Calculated properties

We ran HSE06 on interstitial hydrogen near the Si(001)/SiO2 interface (model 2) (1.9 Å into the Si from interface 2, bonded to 2 Si at charge +1, bonded to 1 Si at charge -1) (remark: one site in one model; this method missed its lab check; includes rebonding) and found that its ε_vert(+1→0) − EV(Si) is 0.95 eV, its structural relaxation energy after vertical charging, q = +1 to q = 0 is 0.34 eV, its ε_vert(0→+1) − EV(Si) is 0.09 eV, its structural relaxation energy after vertical charging, q = 0 to q = +1 is 0.52 eV and its ΔQ (+1/0) is 3.9 amu^½ Å.
We ran HSE06 on oxygen vacancy near the interface of silicon (001) with Si4O5N2 (layer: amorphous Si4O5N2, distance from interface 1: 0.6 Å, bonded atoms: 2 Si) (remark: one site in one model; one charge is only metastable; this method missed its lab check) and found that its ε_vert(+2→+1) − EV(Si) is 0.25 eV, its structural relaxation energy after vertical charging, q = +2 to q = +1 is 0.34 eV and its ΔQ (+2/+1) is 3.8 amu^½ Å.